First-principles data

methylated a-SiO<sub>2</sub> slab modeling SiOCH, bearing 2.8 Si-CH<sub>3</sub> groups and 1.4 OH groups per nm², reaction OH* + ethanedithiol → C2H5S2* + H2O (ethanedithiol = 1,2-ethanedithiol), 1.45 nm² surface unit cell / rev-vdW-DF2//r2SCAN+rVV10 (remark: r2SCAN+rVV10 missed its lab check on barriers; a lower path may exist; one patch of a glass that a learned potential made; the slab may have a lower form) / activation barrier (from the adsorbed state) 1.71 eV / transition-state energy (relative to the separated reactants) 0.93 eV